First-principles data

## Sr4CaO5 [R-3m]
PBE0 results
static relative permittivity: 16.9

## MnMoTeO6 [P21212, no. 18]
r2SCAN+U+rVV10, with HSE06's ε∞ results
static relative permittivity: 17.1

## Zn3BeS4 [R3m, no. 160]
r2SCANh results
static relative permittivity: 8.2

## sapphire (Al2O3)
r2SCAN results
static relative permittivity: 9.9
experiment: static permittivity = 9.5 (α, ceramic, approximate)

## Zn2TaN3 [Cmc21, no. 36]
r2SCAN+rVV10 results
static relative permittivity: 11.9

## Ba4Ti3O10 [Fmm2, no. 42]
r2SCAN results
static relative permittivity: 35.2

## Ca2Al2O5 [Ima2]
r2SCAN results
static relative permittivity: 11.6

## Y2ZnO4 [Fd-3m]
r2SCANh results
static relative permittivity: 15.6